First-principles data

Task: estimate the vdW-DF2 result for LaH2Br (R-3m).
Answer: C33 34.73 GPa, C44 9.56 GPa and ν_VRH 0.240

Task: estimate the DFT (PBEsol) result for hexagonal NaMg5 (P6/mmm, #191) (at the lattice parameters of SrMg5).
Answer: C33 66.78 GPa, C44 18.85 GPa, ν_VRH 0.205, isotropic aggregate VP 5.661 km s⁻¹, transverse wave speed cT in a polycrystalline solid 3.449 km s⁻¹ and Debye temperature from elastic constants 376.5 K

Q: What does DFT (r2SCAN) give for LiMg2AlSe4 (I-4)?
A: The C33 is 60.74 GPa, the C44 is 26.04 GPa, the ν_VRH is 0.316, the isotropic aggregate VP is 4.607 km s⁻¹, the transverse wave speed cT in a polycrystalline solid is 2.388 km s⁻¹ and the Debye temperature from elastic constants is 273.6 K.

Task: estimate the HSE06+D3 result for rhombohedral BiBr3 (R-3, #148).
Answer: C33 9.72 GPa, C44 2.38 GPa and ν_VRH 0.286

Q: What does DFT (PBEsol) give for rhombohedral LuAlB2O6 (R-3, #148)?
A: The C33 is 229.7 GPa, the C44 is 81.71 GPa, the median energy of optical excitations is 11.25 eV, the ν_VRH is 0.285, the isotropic aggregate VP is 7.403 km s⁻¹ and the transverse wave speed cT in a polycrystalline solid is 4.062 km s⁻¹.

Q: What does DFT (PBEsol) give for Ti5MnRh4 (P4/mmm)?
A: The C33 is 297.5 GPa, the C44 is 56.67 GPa, the ν_VRH is 0.358, the isotropic aggregate VP is 5.941 km s⁻¹, the transverse wave speed cT in a polycrystalline solid is 2.797 km s⁻¹ and the Debye temperature from elastic constants is 388.3 K.

Task: estimate the DFT (PBEsol) result for tetragonal La2MnCo3P4 (P-4m2, #115).
Answer: C33 227.2 GPa, C44 114.0 GPa, ν_VRH 0.254, isotropic aggregate VP 6.275 km s⁻¹, transverse wave speed cT in a polycrystalline solid 3.604 km s⁻¹ and Debye temperature from elastic constants 487.5 K

Task: estimate the DFT-LDA result for Ba2RuHgN (P4/mmm).
Answer: C33 313.2 GPa, C44 26.89 GPa, ν_VRH 0.297, isotropic aggregate VP 3.910 km s⁻¹, transverse wave speed cT in a polycrystalline solid 2.099 km s⁻¹ and Debye temperature from elastic constants 241.9 K